Mo(C6H6)(CO) adsorbed on Mo(110) precovered with 8.0 O per nm², 1.12 nm² cell by optB88-vdW//rev-vdW-DF2 (remark: the same calculation in rev-vdW-DF2 missed its lab check on clean surfaces; the layer rearranges into a higher form than its reference, and a lower one may exist; close to its periodic image, so may depend on the cell's size; it binds differently on the clean surface) → E_ads − E_ads(clean surface), positive if weaker 1.30 eV
N2H4(ads) on Ru(0001) with an initial acetylacetonate coverage of 1.9 per nm², 1.59 nm² cell, acac: acetylacetonate by r²SCAN+rVV10//rev-vdW-DF2 (remark: the same calculation in rev-vdW-DF2 missed its lab check on clean surfaces; the clean surface's cell may differ in width) → E_ads − E_ads(clean surface), positive if weaker -0.59 eV